Simulation summary

| formula | symmetry | method | result |
|---|---|---|---|
| Sr3Pt8Ag | R3m | r²SCAN | imaginary part of the dielectric constant due to interband transitions at 0.5 eV 56; imaginary part of the dielectric constant due to interband transitions at 0.75 eV 44; imaginary part of the dielectric constant due to interband transitions at 1 eV 25; imaginary part of the dielectric constant due to interband transitions at 1.25 eV 25; imaginary part of the dielectric constant due to interband transitions at 1.5 eV 32; imaginary part of the dielectric constant due to interband transitions at 2 eV 19 |
| monoclinic Ag$_{7}$NbS$_{6}$ | Pc | r²SCAN | shortest Nb–S distance 2.28 Å; shortest Ag–S distance 2.41 Å |
| CaLaNiAu | Amm2 | r²SCAN | ε′(633 nm) -4.5; imaginary part of the relative permittivity at 633 nm 16 |
| tetragonal EuPdCuP$_{2}$ | I-4m2 | r²SCAN | mean atomic volume 17 Å³ per atom |
| monoclinic NaV$_{2}$Br$_{6}$ | C2/m | r2SCAN+U+rVV10 | R at λ = 450 nm 13 %; R at λ = 550 nm 12 %; R at λ = 633 nm 11 %; R at λ = 650 nm 12 % |
| orthorhombic Sb$_{5}$O$_{6}$(PO$_{4}$) | P2$_{1}$2$_{1}$2$_{1}$ | r²SCAN | energy above the convex hull 6 meV per atom; cohesive energy E$_{c}$ 4.41 eV per atom; mass per unit volume 5.40 g/cm^3; formation enthalpy with spin-orbit coupling -1.620 eV per atom |
| Y2IrIn | P4/mmm | r²SCAN | volume-normalized absorption cross section of a small nanosphere in water (400–700 nm) 18 μm²/μm³; volume-normalized absorption cross section of a small nanosphere in water (700–1350 nm) 6.5 μm²/μm³ |
| monoclinic Tl$_{2}$CuAsO$_{4}$ | P2$_{1}$ | r²SCAN | electron effective mass along an axis tilted 7 degrees from [10−1] 0.47 m0; effective electron mass in the b direction 0.73 m0; electron effective mass along an axis tilted 25 degrees from [101] 1.5 m0 |
| tetragonal MoPt$_{2}$Ag | P4/mmm | r²SCAN | imaginary part of the dielectric constant due to interband transitions at 3 eV 18; imaginary part of the dielectric constant due to interband transitions at 5 eV 8.3 |
| orthorhombic Ag$_{3}$TaTe$_{2}$Se$_{2}$ | Cmm2 | r2SCAN+rVV10 | m$_{h}$* along a 0.43 m0; hole mass parallel to the c-axis 0.54 m0; hole eff. mass (b direction) 0.87 m0 |
| orthorhombic FeRh$_{2}$IrO$_{8}$ | Cmmm | r2SCAN+U | mean Bader charge on iron atoms 1.96 e; mean Bader charge on rhodium atoms 1.69 e; mean Bader charge on iridium atoms 2.07 e; mean Bader charge on oxygen atoms -0.93 e |
| orthorhombic BaHfTe$_{3}$ | Pnma | r2SCAN+rVV10 | barium 5p occupation number per atom 6.0; barium 5p band centre (filled states only, valence band top at zero) -13.66 eV; hafnium 5d occupation number per atom 2.7; tellurium 5s occupation number per atom 1.8; tellurium 5s band centre (filled states only, valence band top at zero) -10.94 eV; tellurium 5p occupation number per atom 4.8 |
| monoclinic Sr$_{2}$In$_{3}$Ge$_{2}$ | C2/m | r²SCAN | incompressibility 42 GPa |
| monoclinic Ag$_{2}$PF$_{6}$ | C2/c | HSE06 | theoretical bandgap energy 0.0 eV |
| triclinic K$_{3}$RhO$_{4}$ | P-1 | r²SCAN | magnetic moment 0.0 μ_B/atom |
| Ti5Si | R32 | r²SCAN | mean Ti Bader volume 14.7 Å^3; mean Si Bader volume 23.3 Å^3 |
| Nb5FeRu10B4 | P4/m | r²SCAN | density of states at the Fermi energy 0.31 per eV per atom |
| orthorhombic YIrH$_{5}$ | Immm | r²SCAN | volume-normalized absorption cross section of a small nanosphere in water (400–700 nm) 17 μm²/μm³; volume-normalized absorption cross section of a small nanosphere in water (700–1350 nm) 2.0 μm²/μm³ |
| Ag6RuCl12 | R-3 | r2SCAN+rVV10 | magnetic moment 0.1 μ_B/atom |
| trigonal Cs$_{3}$P$_{2}$Cl$_{9}$ | P-3m1 | r2SCAN+rVV10 | electron effective mass 0.62 m0 |
| Sc4W2Ga3C3 | C2/c | r²SCAN | mean atomic volume 15 Å³ per atom |
| tetragonal SrCrAmO$_{4}$ | I4mm | r2SCAN+U | shortest Cr–O distance 1.92 Å; shortest Am–O distance 2.29 Å; shortest Sr–O distance 2.40 Å |
| Ruddlesden–Popper Sr$_{4}$Ti$_{3}$O$_{10}$ | - | r²SCAN | single-crystal elastic constant C11 308 GPa; single-crystal elastic constant C12 87.6 GPa; single-crystal elastic constant C13 95.2 GPa; single-crystal elastic constant C33 290 GPa; single-crystal elastic constant C44 90.2 GPa; single-crystal elastic constant C66 107 GPa |
| PdCu5Au6 | Cmmm | r²SCAN | density of states at the Fermi energy 0.29 per eV per atom |
| orthorhombic Mg$_{6}$ZnSb | Amm2 | r²SCAN | zinc 3d occupation number per atom 10; normalized first moment of the occupied Zn 3d projected density of states about E$_{F}$ -7.50 eV; antimony 5s occupation number per atom 1.9; normalized first moment of the occupied Sb 5s projected density of states about E$_{F}$ -9.75 eV; antimony 5p occupation number per atom 4.7; normalized first moment of the occupied Sb 5p projected density of states about E$_{F}$ -3.40 eV |
| Ir6Zn5Ga | Immm | r²SCAN | mean Bader charge on iridium atoms -0.67 e; mean Bader charge on zinc atoms 0.63 e; mean Bader charge on gallium atoms 0.87 e |
| trigonal TiFe$_{3}$Si$_{2}$ | P-3m1 | r²SCAN | hole effective mass in the ab plane 0.31 m0; hole mass parallel to the c-axis 0.43 m0 |
| TlSmSiSe4 | P21/m | r2SCAN+rVV10 shifted to the HSE06 gap | refractive index n at 36° from [100] (λ = 589 nm) 2.76; n$_{b}$(589 nm) 2.79; n(589 nm) at 18° from c 2.85 |
| rhombohedral Cs$_{4}$Rb$_{3}$TlI$_{8}$ | R-3m | r2SCAN+rVV10 | thallium 6p occupation number per atom 0.9; iodine 5p occupation number per atom 5.7; iodine 5p band centre (filled states only, valence band top at zero) -0.78 eV |
| tetragonal Y$_{5}$CSe$_{4}$ | I4/mmm | r²SCAN | shortest Y–C distance 2.35 Å; shortest Y–Se distance 2.84 Å |
| tetragonal YPtAuGa$_{2}$ | P4/nmm | r²SCAN | density of states at the Fermi energy 0.45 per eV per atom |
| cubic V$_{6}$AuSi | Pm-3 | r²SCAN | density of states at the Fermi level with spin-orbit coupling 0.86 per eV per atom |